## LiMn2Rh3 [P4/mmm]
optB88-vdW results
magnetization M: 1.18 μB/atom